Computed values

compound, symmetry, case, functional, remark, result
Y₅PdCu₄, No. 123, "neutral Pd-on-Cu antisite defect (Pd(Cu)) (site 2 of 2), supercell size: 40 atoms, reference: pure elements", N12, doubtful: it includes the strain energy of another functional's geometry, defect formation energy -1.27 eV
RbKSn₂Bi₂, No. 156, "neutral vacant Bi site (Va(Bi)) (site 1 of 2), supercell size: 24 atoms, reference: pure elements", PET-OMat-S (machine-learned potential), -, defect formation energy 1.57 eV
AlB2-type MgB₂, No. 191, "Zr atom occupying a Mg lattice site (Zr(Mg)), Zr doping level: 6.25%", r²SCAN, -, mean density of states in a window of roughly ±0.4 eV centred on EF 0.198 states/eV per atom
WAl₃, No. 25, -, r²SCAN+SOC, -, mean density of states in a window of roughly ±0.4 eV centred on EF 0.317 states/eV per atom
TaAs, No. 109, "Cd atom occupying a Ta lattice site (Cd(Ta)), 1/18 substitution", HSE06, -, computed HOMO-LUMO gap 0.000 eV
MgPb4Se5, C2/m, "(100) surface, 18.3 Å film", vdW-DF-C09, -, electron affinity (EA) 3.50 eV
RbLiZnO2, I-4m2, "(100) surface, 3.5 Å film", r²SCAN, -, computed energy gap 2.39 eV
Th2NSbO, I-4m2, "(100) surface, 8.0 Å film", LDA, -, computed energy gap 0.00 eV
Mg₃PtPd, -, "slab cut parallel to the (001) plane, t_film ≈ 9 Å, surface ∥ parent {110}_tet", r²SCAN, -, mean density of states in a window of roughly ±0.2 eV centred on EF 0.366 states/eV per atom
CaPtP, No. 26, "(110) surface, 7.7 Å thick film", HSE06, -, IP 3.53 eV
Zr₂Ni₂GaSb, No. 122, "(110) surface, 4.2 Å thick film", HSE06, -, computed minimum direct band gap 0.345 eV
RhSnTe, No. 14, -, vdW-DF3-opt2, doubtful: it includes the strain energy of another functional's geometry, E_form -0.47 eV per atom